Calculated properties

DFT-PBEsol run on rhombohedral CuInS2 (copper indium sulfide) (R3m, #160), N dopant on a S site (NS) (next to 1 Cu and 3 In), on 1 of 14 sublattice sites finished: substitution energy = 1.19 eV
DFT-r2SCAN run on tetragonal NbRh (P4/mmm, #123), Ta dopant on a Rh site (TaRh), on 1 of 16 sublattice sites (remark: doubtful) finished: substitution energy = 1.32 eV
BLYP run on cubic MgZrRhIn (F-43m, #216), Hf dopant on a Zr site (HfZr), on 1 of 16 sublattice sites (remark: doubtful: it includes the strain energy of another functional's geometry) finished: substitution energy = 0.26 eV
DFT-r2SCAN run on tetragonal Mg2NbRh4In (P4/mmm, #123), Ga dopant on an In site (GaIn), on 1 of 4 sublattice sites finished: substitution energy = -0.33 eV
MACE-MPA-0 (machine-learned potential) run on anti-CdI2-type tantalum hemicarbide, Pb dopant on a Ta site (PbTa), on 1 of 18 sublattice sites finished: substitution energy = 4.54 eV
DFT-r2SCAN run on Ni7Sn (Fm-3m), Co substituting for Ni (next to 12 Ni), 1 in 28 (remark: doubtful) finished: substitution energy = -0.07 eV
DFT-HSE06 run on L12-ordered Fe3Pt, Li dopant on a Fe site (LiFe), on 1 of 24 sublattice sites (remark: doubtful: it includes the strain energy of another functional's geometry) finished: substitution energy = -1.32 eV
DFT-HSE06 run on monoclinic Y6Te3Se2 (C2/m, #12), S dopant on a Se site (SSe), on 1 of 6 sublattice sites finished: substitution energy = -0.37 eV
vdW-DF run on monoclinic ScVO4 (scandium vanadate) (C2/c, #15), Ru dopant on a vanadium site (Ru_V), on 1 of 4 sublattice sites (remark: doubtful: it includes the strain energy of another functional's geometry) finished: substitution energy = 6.45 eV
MS-PBEl run on tetragonal VPd9Sn2 (P4/mmm, #123), In dopant on a Sn site (In_Sn), on 1 of 4 sublattice sites (remark: doubtful: it includes the strain energy of another functional's geometry) finished: substitution energy = 0.23 eV
DFT (LDA) run on rhombohedral InAlPSb (R3m, #160), Ge dopant on an In site (GeIn) (next to 4 Sb), on 1 of 8 sublattice sites (remark: doubtful: it includes the strain energy of another functional's geometry) finished: substitution energy = 0.57 eV
DFT-PBEsol run on monoclinic V2NiSi2 (C2/m, #12), Cu dopant on a Ni site (Cu_Ni), on 1 of 6 sublattice sites finished: substitution energy = 1.05 eV